Calculated properties

Crystal, Space group, Method, Result
ZrNb3, No. 63, DFT-r2SCAN, mean Bader basin volume (Zr) 16.7 Å³; mean Bader basin volume (Nb) 20.1 Å³
CaScIn, No. 62, DFT-r2SCAN, mean Bader charge (Ca) 1.32 e; mean Bader charge (Sc) 1.29 e; mean Bader charge (In) -2.61 e